Simulation summary

compound	space group	theory	K_0 [GPa]
LaGe	Cmcm, #63	DFT-r2SCAN	65
GaCrO₃	R32, #155	DFT-r2SCAN	237
Sc₈Ti₉RhB₃₆	R3̄m, #166	DFT-PBEsol	234
CaCu₂Zn₃	P6/mmm, #191	r2SCAN+rVV10	89